Calculated properties

Q: What does PET-OMat-S+D3(BJ) (machine-learned potential) give for In3Ru (P4_2/mnm) (+1% biaxial strain in the (110) plane)?
A: The strain energy per atom is 2.274 meV/atom and the average of the two in-plane principal stresses (tension taken as positive) is 1.602 GPa.

Task: estimate the PBEsol+DMFT result for Ni4Fe5Si3 (Imm2) (Imm2 order with 67% unlike pairs).
Answer: highest long-lived on-site d-electron moment in the paramagnetic (PM) phase 2.314 μ_B and maximum instantaneous local moment of a d shell 2.573 μ_B

Task: estimate the PBEsol result for IrMo (Pmma) (on the lattice of NbIr).
Answer: N(E) within ~0.4 eV of EF 0.722 states/eV per atom

Q: What does PBEsol give for HfSrO3 (Cmcm)?
A: The harmonic average of the effective mass of holes over crystal directions is 2.350 m_e.

Q: What does SOGGA give for CdPb5Se3S3 (P4/mmm)?
A: The average volume per atom is 25.8 Å^3/atom.

Task: estimate the PBEsol result for AlCu3Ta (Cmcm).
Answer: lowest ω_opt(Γ) (< 0 if imaginary) 61.34 cm^-1

Q: What does PBEsol give for Mn3V (Pm-3m)?
A: The E_f is 0.04 eV per atom.

Task: estimate the r2SCAN result for TlGaF6 (R-3).
Answer: average volume per atom 13.3 Å^3/atom

Q: What does PBEsol give for ZrCdO3 (Pnma)?
A: The modulus of rigidity (Hill average) is 72.58 GPa, the polycrystalline Young's modulus (Hill) is 191.8 GPa, the Poisson's ratio (Hill) is 0.321, the vL (polycrystal) is 6.423 km/s and the polycrystalline shear wave velocity is 3.297 km/s.

Task: estimate the LDA result for AlGaScN3 (P3m1) (+3.6% shear strain between [0001] and [11-20]).
Answer: strain energy per atom 4.909 meV/atom and shearing stress 4.583 GPa

Task: estimate the LDA result for CClN (I4mm) (at 4.5 GPa).
Answer: CBM effective mass 1.13 m_e

Q: What does WC give for orthorhombic tridymite (SiO2) (C222_1) (-1% uniaxial strain along [100]) (remark: doubtful)?
A: The harmonic average of the effective mass of holes over crystal directions is 2.551 m_e.

Task: estimate the PBEsol result for HfBa2O4 (I4/mmm) (+1% biaxial strain in the (110) plane).
Answer: lowest ω_opt(Γ) (< 0 if imaginary) 74.73 cm^-1, ε∞ (isotropic average) 4.433 and zero-frequency electronic refractive index (directional average) 2.105

Task: estimate the SCAN0 result for C2HCl5 (Pnma) (+2.4% uniaxial strain along [001], other dimensions held).
Answer: calculated Eg^dir 7.226 eV

Q: What does rev-vdW-DF2 give for V2SnS5Te (P3m1)?
A: The calculated band gap is 0.00 eV.

Task: estimate the r2SCAN result for MgCdHg2S4 (R3m).
Answer: calculated Eg^dir 0.663 eV

Task: estimate the vdW-DF2 result for MoWSSe3 (P2_1/m) (at 1 GPa).
Answer: harmonic average of the effective mass of holes over crystal directions 0.974 m_e

Q: What does PBEsol give for an atomically thin sheet of ZrS2?
A: The harmonic average of the effective mass of holes over crystal directions is 0.244 m_e.

Q: What does PET-OMat-S (machine-learned potential) give for HgAg2GeSe2Te2 (P1) (P1 order with 67% unlike pairs)?
A: The configurational energy (C2 ordering taken as zero) is -1.434 meV/atom.

Task: estimate the SCAN result for Ag3P11 (Cm) (-1.5% biaxial strain in the (001) plane).
Answer: CBM effective mass 0.48 m_e

Task: estimate the r2SCAN result for Mn3GeTe4 (I-42m) (on the lattice of Cu3GeTe4).
Answer: average nearest-neighbor distance 2.566 angstrom and average of the 4 shortest interatomic distances from the Mn site 2.564 angstrom

Q: What does r2SCAN give for Zr2Co2Ni (Immm) (+1.6% biaxial strain in the (001) plane) (remark: doubtful)?
A: The distance from cobalt to the furthest atom in its first coordination sphere is 2.851 angstrom.

Q: What does SCAN give for PdPt4MgSb (P4/mmm) (remark: doubtful: it includes the strain energy of another functional's geometry)?
A: The E_f is -0.59 eV per atom.

Task: estimate the MACE-MPA-0 (machine-learned potential) result for RhSn2 (I4/mcm) (+2% biaxial strain in the (110) plane).
Answer: strain energy per atom 9.729 meV/atom and average of the two in-plane principal stresses (tension taken as positive) 3.683 GPa